Simulation summary

When the neutral As vacancy (V_As) (site 1 of 3) in Al4As3Bi (P3m1, No. 156) (supercell of 32 atoms) is calculated with HSE (remark: doubtful), the total spin magnetic moment of the cell is 0.498 μB and the maximum local spin moment is 0.089 μB.
We ran r2SCAN+D3(BJ) on a Cl-for-S substitution (Cl_S) (site 3 of 3) in Hf2SnS6 (P-3m1, No. 164) (1 of 24 replaced) (remark: doubtful) and found that its total spin magnetic moment of the cell is 0.177 μB and its maximum local spin moment is 0.028 μB.
We ran AM05 on the neutral Si vacancy (V_Si) (site 1 of 4) in SnGeSi4N8 (Pm, No. 6) (supercell of 28 atoms) and found that its total spin magnetic moment of the cell is 3.998 μB and its maximum local spin moment is 0.894 μB.
When an In-for-Si substitution (In_Si) (site 2 of 2) in ordered Ge1.5Si1.5N4 (C2, No. 5) (1 of 6 replaced) is calculated with LAK, the total spin magnetic moment of the cell is 1 μB and the maximum local spin moment is 0.473 μB.